Simulation summary

* 2H-SnS<sub>2</sub>, sheet, 2L: HSE06@PBE computed E<sub>g</sub> 2.31 eV [measured: SnS2 (P-3m1): band gap 2.27 eV (monolayer)]
* Ta<sub>2</sub>Si<sub>3</sub>C<sub>5</sub> (No. 156), B on the C site (B<sub>C</sub>) (site 5 of 5), 20% B substitution: GGA-PBE cell length a 3.209 Å, c-axis lattice parameter 13.83 Å, mean dopant–neighbour distance over the 4 closest atoms 2.103 Å, ΔV<sub>atom</sub>/V<sub>atom</sub> 2.796 %
* Mg6SeSTe4 (C2/m), neutral S interstitial, 36-atom cell: GGA-PBEsol max. displacement of host atoms 0.993 Å
* CrB-type VB(001) surface, thickness t = 10.4 Å: LDA (remark: doubtful: it includes the strain energy of another functional's geometry) γ<sub>surf</sub> 4.43 J/m2
* Ga<sub>2</sub>AlPAs<sub>2</sub> (No. 44), neutral antisite Ga on the Al sublattice (Ga<sub>Al</sub>), relative to the pure elements, supercell of 30 atoms: r²SCAN (remark: doubtful: it includes the strain energy of another functional's geometry) formation enthalpy 0.42 eV
* L10 PdAu (P4/mmm), (110) surface, 6.0 Å film: LDA (remark: doubtful) density of states within about 0.2 eV of the Fermi energy 1.052 states/eV per atom
* InAl<sub>3</sub>As<sub>3</sub>Sb (No. 8): GGA-PBEsol harmonic average of the effective mass of holes over crystal directions 0.155 m_0, VRH shear modulus G 32.78 GPa, Young's modulus E in the Hill approximation 83.61 GPa, maximum zone-centre vibrational frequency of the computational cell 356.4 1/cm, Poisson's ratio (Hill) 0.276, empirical-model Hv 4.949 GPa
* MoSTe (No. 186), sheet, 1-layer slab: SevenNet-l3i5+D3(BJ) (machine-learned potential) cleavage energy E<sub>cl</sub> 0.57 J/m2
* B4 MgO(11-20) surface, thickness t = 9.9 Å: GGA-PBEsol conduction band minimum below the vacuum level 2.58 eV [measured: MgO (Fm-3m): electron affinity 0.85 eV]
* MgZn<sub>2</sub>Se<sub>3</sub>(11-20) surface (No. 156), thickness t = 4.1 Å: GGA-PBEsol ionization potential (IP) 5.92 eV
* Li<sub>2</sub>AuCd (No. 225), neutral Cd vacancy (V<sub>Cd</sub>), relative to the pure elements, supercell of 32 atoms: r²SCAN formation enthalpy 0.52 eV
* GaS, neutral Ga-on-S antisite in a sheet, 36-atom cell, S-rich: r2SCAN+rVV10 (remark: doubtful: it includes the strain energy of another functional's geometry) formation enthalpy 5.40 eV